Simulation summary

monoclinic Al₃Be₂Mg₂Cu₂LiS₁₀ [#4] by r²SCAN → magnetic moment 0.00 μ_B/atom
K2Ba5Mg3H18 [R-3m], start: r²SCAN by GW (G₀W₀@r2SCAN) → calculated energy band gap 3.50 eV
(101̄0) hexagonal Hf₃GeN₂ surface [#194] by r²SCAN → E_vac − EF 2.95 eV
orthorhombic GaY₃O₆ [#36], missing O atom by the study of a defect (r2SCAN, against HSE06's band edges) → defect formation energy (DFE) with EF at the center of the band gap, under defect-favoring growth conditions 0.94 eV
tetragonal Cu₄PSe₄I [#82] by r²SCAN → density 5.60 g/cm³, formation energy with respect to competing phases 11 meV atom⁻¹, cohesive energy Ec 3.23 eV/atom
tetragonal AlLiSiTe₄ [#82] by r2SCAN+rVV10 → average volume per atom 30.5 Å³ per atom
monoclinic SrSbO₃ [#14] by r²SCAN → enthalpy of formation -2.20 eV/atom
monoclinic VTiLa₂O₆ [#14] by r²SCAN → shear modulus μ 84 GPa, tensile modulus 218 GPa
monoclinic U₂CaSrO₈ [#12], Ca-site Mn by the study of a defect (r2SCAN, against HSE06's band edges) → defect formation energy (DFE) with EF at the center of the band gap, under defect-favoring growth conditions 0.47 eV
orthorhombic BiCsO₂ [#57] by r²SCAN → enthalpy of formation -1.42 eV/atom
rhombohedral PtBi₄Te₃ [#166] by r2SCAN+D4 → weighted surface energy of the Wulff shape 0.38 J/m2, Wulff area fraction of the main facet family 40 %, equilibrium morphology flatness 2.1, elongation ratio of the Wulff shape 1, sphericity (Wulff construction) 0.83, formation energy E_f of 5 nm NPs -0.137 eV/atom
monoclinic GeSi₈ [#11] by the study of doping limits (r2SCAN+rVV10, against HSE06's band edges) → p-type doping limit above the VBM -0.76 eV, n-type pinning energy below the CBM -0.91 eV
cubic Al₃Co₉Ti₄ [#221] by r²SCAN → density 6.76 g/cm³, formation energy with respect to competing phases 26 meV atom⁻¹, cohesive energy Ec 4.98 eV/atom, total DOS at the Fermi energy 0.35 per eV per atom
(010) monoclinic VCa₂N₃ surface [#15] by r²SCAN (remark: on (010), nearest to Ca and N) → NH₃ dissociation barrier relative to the adsorbed molecule at the r2SCAN level 0.20 eV, energy of the NH₃ dissociation transition state with the r2SCAN functional -0.6 eV, r2SCAN dissociative adsorption energy of NH₃ (adjacent fragments) -1.45 eV
hexagonal ZrNi₂Si [#194] by r²SCAN → average volume per atom 13.7 Å³ per atom
orthorhombic FrSiON [#64] by r2SCAN+D4 → average volume per atom 20.8 Å³ per atom